When SiI2CH3 adsorbed on C54-TiSi2(111) with Si termination is calculated with RPBE//rev-vdW-DF2 (remark: the same calculation in rev-vdW-DF2 missed its lab check), the reaction energy of formation from gaseous CH4, SiH4, HI and H2 is -1.04 eV.
We ran r2SCAN+rVV10 on the reaction HfCp(NMe2)3 → C11H22HfN3* + H* (by C-H scission; HfCp(NMe2)3 = (cyclopentadienyl)tris(dimethylamido)hafnium) at a full inhibitor layer of benzenethiol (bound by PhSH → C6H5* + S* + ½ H2; 2.0 per nm²) on W(110) (clean surface) (supercell area of 1.48 nm²) and found that its d(C–H) of the reacting pair at the TS is 1.58 Å, its d(H–W) of the reacting pair at the TS is 1.99 Å and its d(C–W) of the reacting pair at the TS is 2.98 Å.
We ran ωB97M-V//ωB97X-D3(BJ) on the gas-phase dissociative ionization e⁻ + Ta(O)H(OiPr)2 → Ta(O)H(OiPr)⁺ + OiPr + 2 e⁻ (remark: not checked against measurements) and found that its thermodynamic threshold energy at 0 K is 12.76 eV.
We ran rev-vdW-DF2 on r2SCAN+rVV10 geometries on a single Ni adatom on freestanding graphene with a four-atom hole (one C and its three neighbours) passivated by one H per rim atom (6 rim atoms) (remark: not checked against measurements; leaving the opening costs more) and found that its E_b for penetration through the sheet, from the landing site is 0.54 eV.